Simulation summary

Compound & System & Theory & Remark & Result \\
\hline
4H-carborundum & vacancy–C defect pair (V_Si–C_Si), 4H polytype, charge -3, spin 1/2, on the hexagonal site of Si and the quasi-cubic site of Si, about Cs symmetry, nucleus: Si with 4 C at 1.86 to 1.92 Å, 1.88 Å from the atom with the most spin, mean of 2 alike & PBEsol on HSE06 geometries & - & ∫(ρ↑ − ρ↓) dV over the atom's Voronoi cell 0.011 electrons \\
amorphous phase of In-Ga-Zn-O with 1:4:1 cation stoichiometry & O atom (bonded to 3 Ga; 2.63 Å from the defect) at an O vacancy holding one H (charge +1; as H on metal; the missing O was bonded to 3 Ga; nearest metals Ga at 1.8 Å, Ga at 2.0 Å, Ga at 2.1 Å, Ga at 2.8 Å and Ga at 3.4 Å) & HSE06 on r²SCAN geometries & such values missed their lab check; a learned potential made the glass & oxygen-17 quadrupolar coupling C_Q 6.84 MHz \\
fluorite-type nickel disilicide & Cd atom occupying a Ni lattice site & DFT (PBEsol) & not checked against measurements & Ω_rel 21.0 Å3; strain derivative of the formation energy under tensile biaxial strain in the (001) plane -121 meV/%; ∂E_form/∂ε for [100] uniaxial loading with free lateral relaxation, tensile strain positive -35 meV/% \\
gas-phase reaction Ge(NH2)(NMe2)3 → Ge(NH2)(NMe2)2 + NMe2 & - & PBE0-D3(BJ) & not checked against measurements & bond strength as the dissociation enthalpy at T = 298 K 285.8 kJ/mol; ΔrS(298 K, 1 bar) 207 J/(mol K) \\
gaseous tris(dimethylamino)silane (SiH(NMe2)3) & N atom (bonded to 2 C and Si; one of 3 alike), free gas-phase molecule & r²SCAN+rVV10 & - & N-C bond distance 1.45 Å; N-Si bond distance 1.71 Å \\
distorted cubic TaN(100) without adsorbates & O atom (bonded to H and C, and to Ta of the surface; donating an H bond to O) of intact adsorbed hexafluoroacetylacetone (enol), adsorbed at an areal density of 0.65/nm² & PBEsol ΔSCF on r²SCAN+rVV10 geometries & not checked against measurements; the thin slab distorts; the surface is metastable, as it has a lower form; the slab is probably too thin, so it may be 0.4 eV off & core-level O 1s binding-energy shift (relative to O bonded to H and C in gaseous Hhfac, after adding the adsorbate-free surface's work function) -3.20 eV \\
aluminum-substituted HfO2 in the ferroelectric o-phase (Pca21) with a cation doping level of 12.5%, a compensating vacancy concentration of 3.12% of O sites and sequential dopant filling of adjacent (001) cation layers & zero stress, Hf28Al4O62 supercell, lowest-energy unconstrained polarization switching path found for 32 formula units & DFT-LDA & not checked against measurements & ferroelectric switching barrier 42.8 meV per formula unit \\
low-cristobalite SiO2 (101) facet terminated by single silanols at 4.9/nm² & C atom (in a molecule with no bond to the surface; bonded to 3 H and C) of intact adsorbed acetic acid, adsorbed at an areal density of 0.61/nm² & PBEsol ΔSCF on r²SCAN+rVV10 geometries & not checked against measurements & C 1s binding energy shift relative to C bonded to 3 H and C in gas-phase AcOH -0.16 eV \\